Calculated properties

Q: What does GGA-PBEsol give for the band of the symmetric Mo-Cl stretch of Cl bonded to Mo (one mode per cell) at the reacting site before the step O-MoCl4* + BEt3 → O-MoEtCl3* + BEt2Cl (earlier: MoCl5 binds at O-H and loses Cl as HCl) on α-cristobalite SiO2(101) with 4.9 single silanols per nm² (1.6 nm² cell) (remark: not checked against measurements; less sure, as it couples to atoms that were held)?
A: The infrared intensity I⊥ (per cell, field perpendicular to the surface plane) is 21 km/mol.